First-principles data

r2SCAN+rVV10 run on SnGe7 in P-43m, (210) surface finished: surface energy per unit area = 1.1 J/m^2
DFT-r2SCAN run on monoclinic Mg2In2Te5(001) in C2 finished: surface energy per unit area = 0.3 J/m^2
r2SCAN+rVV10 run on trigonal LiCeZnAs2(10-12) in P3m1 finished: surface energy per unit area = 0.8 J/m^2
DFT-r2SCAN run on triclinic Be8Cd8Sn16AsP31(1-10) in P1 finished: surface energy per unit area = 0.8 J/m^2
DFT-r2SCAN run on orthorhombic YRhGa(210) in Pnma finished: surface energy per unit area = 1.3 J/m^2
DFT-r2SCAN run on orthorhombic ZrCuSi(010) in Pnma finished: surface energy per unit area = 2.1 J/m^2
r2SCAN+rVV10 run on tetragonal Ba2CuScO4(210) in P4/mmm finished: surface energy per unit area = 1.2 J/m^2
r2SCAN+rVV10 run on LaSbO4 in P21/c, (11-1) surface finished: surface energy per unit area = 0.8 J/m^2
DFT-r2SCAN run on Pd3Se in Cmcm, (101) surface finished: surface energy per unit area = 0.9 J/m^2
r2SCAN+rVV10 run on CdZrF6 in R-3, (01-12) surface finished: surface energy per unit area = 0.5 J/m^2
DFT-r2SCAN run on CaFe3O5 in Cmcm, (110) surface finished: surface energy per unit area = 1.0 J/m^2
DFT-r2SCAN run on tetragonal SnSiSe4(110) in I-4 finished: surface energy per unit area = 0.4 J/m^2